DFT results

Crystal & Space group & Case & Method & Result \\
\hline
KTlBa5Nb8O26 & P4/mmm, no. 123 & - & DFT-r2SCAN & crystal density 5.43 g/cm³; formation energy ΔEcp relative to the most competing phases 48 meV per atom; energy of cohesion 6.35 eV per atom \\
NiFe2AsTe2 & P2_1/m, no. 11 & - & DFT-r2SCAN & largest site-resolved magnetic moment 2.98 μ_B; saturation magnetisation μ_0M_s 0.00 T; absolute value of the spin polarization at EF 0.00 %; ferromagnetic stabilization energy relative to the lowest competing magnetic order -139 meV per magnetic atom \\
Cd12Zn3InNTe15 & R3m & - & DFT-HSE06 & theoretical electronic band gap 1.16 eV \\
SmBiO3 & Ibca & no spin & DFT-r2SCAN & formation energy from the elements -2.46 eV per atom \\
Fe12SbO4(PO4)7 & P1, no. 1 & - & r²SCAN+U & formation energy from the elements -2.06 eV per atom \\
YNi15Sb4 & P4/m, no. 83 & - & DFT-r2SCAN & bulk modulus K 174 GPa \\
Ba3(O2)4 & C2/m & - & DFT-r2SCAN & largest site-resolved magnetic moment 0.55 μ_B; saturation magnetisation μ_0M_s 0.00 T; ferromagnetic stabilization energy relative to the lowest competing magnetic order -6.6 meV per magnetic atom \\
Hf6Ti4Ta2Pd16C & P4/mmm, no. 123 & spin polarisation off & DFT-r2SCAN & theoretical electronic band gap 0.00 eV \\
Ti9Sn4C6 & P-3m1, no. 164 & - & DFT-r2SCAN & bulk modulus K 152 GPa \\
Li13InNb14O28 & R3, no. 146 & H at an interstitial site & r²SCAN, against HSE06's band edges & trap depth of the deepest defect level, relative to the nearest band edge 0.85 eV; acceptor level position above Ev 1.04 eV; formation energy of H_i⁺ at the VBM 1.93 eV \\
Hf2N2Po & Immm, no. 71 & - & r²SCANh & theoretical electronic band gap 0.93 eV \\
InGa3Sb3As & P3m1, no. 156 & - & DFT-HSE06 & theoretical electronic band gap 0.54 eV \\
Sc2Hf3MoN6(10-1) surface & C2/m, no. 12 & - & DFT-r2SCAN & surface formation energy 1.55 J m-2 \\
Ba16AuZr3O24 & P-1, no. 2 & - & r²SCAN0 & formation energy from the elements -2.87 eV per atom \\
LiSi2P3 & Cmc2_1, no. 36 & - & DFT-r2SCAN & magnetic moment 0.00 Bohr magnetons per atom \\
Be8Sn5Se10Cl16 & P-1, no. 2 & - & DFT-r2SCAN & magnetic moment 0.00 Bohr magnetons per atom \\
Li3Ti7Ir7Cu3Ga3Sb4 & R3, no. 146 & - & DD-r²SCANH with spin-orbit coupling & minimum direct energy gap less the fundamental gap with the dielectric-dependent hybrid DD-r²SCANH 0.04 eV \\
MgPt4Sn7 & I-42m, no. 121 & - & DFT-PBEsol & formation energy from the elements -0.54 eV per atom \\
Ag2ThI6 & C2/m, no. 12 & - & r²SCAN+rVV10 & crystal density 5.64 g/cm³; energy of cohesion 3.23 eV per atom \\
TiNiRh2 & P4_2/mmc, no. 131 & - & r²SCAN, harmonic & lowest optical phonon frequency ω_opt(Γ) in r2SCAN (< 0 if imaginary) 131 cm⁻¹; max. phonon frequency at q = 0 (r2SCAN, without NAC) 251 cm⁻¹; lowest r2SCAN vibrational frequency among modes that double the unit cell (negative for an imaginary mode) 75 cm⁻¹; phonon ω_min (r2SCAN, negative if imaginary, else 0) 0 cm⁻¹; maximum phonon energy ħω_max (r²SCAN) 276 cm⁻¹; mode-averaged phonon frequency ω_avg from the r2SCAN meta-GGA 187 cm⁻¹ \\
SrCdZn3Se5 & P2_13, no. 198 & - & DFT-HSE06 & theoretical electronic band gap 2.23 eV \\
InGa2S4 & P1 & - & r²SCAN+rVV10 & shear elastic modulus 18 GPa; tensile modulus 46 GPa \\
BaNi9Al10 & P3m1, no. 156 & - & DFT-r2SCAN & formation energy from the elements -0.59 eV per atom \\
InGa3N4 & Pmn2_1, no. 31 & - & DFT-r2SCAN & ε_elec from r2SCAN 5.95 \\